Compound	Functional	Remark	ΔrH(298 K) [eV]
reaction 6 AlH3(N(CH3)3)(g) + 1/2 [ScBr3]2(g) → Al3Sc(s) + 3 AlBr(g) + 6 N(CH3)3(g) + 9 H2(g)	ωB97M-V with measured sublimation enthalpies and rev-vdW-DF2's formation energy of the solid	this method missed its lab check	5.15
the reaction Mo((CH3)3CN)2(N(CH3)2)2(g) + NH3(g) → Mo(s) + 5 CH3NCH2(g) + 2 CH4(g)	ωB97M(2) with measured sublimation enthalpies	the same calculation in ωB97M-V missed its lab check	4.34